With r2SCAN+rVV10 with HSE06 band edges, we obtain for a Cl dopant on a S site in MgPSeS2 (space group C2/m) (in the growth limit that most favours this defect) a formation energy for EF in the middle of the band gap of 1.52 eV. With DFT-r2SCAN, we obtain for a randomly substituted solid solution of NbRh0.25Fe0.75P (space group Pnma) a V/N of 13.0 Å3/atom. Calculations on a neutral missing Y atom in YCu2O4 (space group C2/c) (Y-rich regime) with DFT-r2SCAN yield a formation energy E_f of 12.03 eV. Calculations on a Nd3Au3Bi4(211) slab (space group I-43d) (terminated by Bi over Nd, from the bulk band edges) with r2SCAN+rVV10 (remark: 4f levels left out) yield an ionisation energy of 4.27 eV.